Computed values

Within PBE0, Sc2TaBiO8 [I-4] is found to have a theoretical smallest valence-to-conduction band gap at the same k-point of 3.906 eV.